Simulation summary

Ge11Si (space group Pm), As substituting for Si, 1/4 substitution by GFN1-xTB (tight binding) => calculated highest occupied to lowest unoccupied eigenvalue gap 0.000 eV
ScSb5Se3Te6 (space group P1), neutral antisite Te on the Sb sublattice (site 2 of 5), periodic cell with 30 atoms by HSE06+D3(BJ) => calculated highest occupied to lowest unoccupied eigenvalue gap 0.000 eV
Ga3K (space group F222), Sn substituting for Ga (5-fold site), 1/18 substitution by HSE06 hybrid DFT => calculated highest occupied to lowest unoccupied eigenvalue gap 0.000 eV
MoCs2Cl4Br2 (space group I4/mmm), K substituting for Cs, 1/8 substitution by r2SCANh => calculated highest occupied to lowest unoccupied eigenvalue gap 1.108 eV, cell spin magnetic moment 8 μ_B, highest spin magnetic moment among all atomic sites 1.523 μ_B